gas-phase dissociative ionization e⁻ + NbF4(OtBu) → NbF4 + OtBu⁺ (rearranged) + 2 e⁻ by PBE0-D3(BJ)//ωB97X-D3(BJ) (remark: not checked against measurements) => thermochemical threshold E_th(0 K) 9.88 eV
gas-phase dissociative ionization e⁻ + BMe2(OPh) → BMe2⁺ + OPh + 2 e⁻ by ωB97M-V//ωB97X-D3(BJ) (remark: not checked against measurements) => thermochemical threshold E_th(0 K) 10.97 eV